Calculated properties

| compound | space group | case | theory | remark | result |
|---|---|---|---|---|---|
| Zn$_2$CdSe$_3$ | P3m1, no. 156 | Cu substituting for Cd (CuCd) (site 2 of 2), 1 out of 6 | r2SCAN meta-GGA | doubtful: the moment doesn't fit the electron count, so bands are partly filled on this k-mesh | cell spin magnetic moment 0.555 Bohr magnetons; largest local magnetic moment (spin contribution) 0.206 Bohr magnetons |
| WP (tungsten monophosphide) | - | (100) slab, slab thickness of about 9 Å | DFT (PBE) | - | vacuum work function 4.94 eV |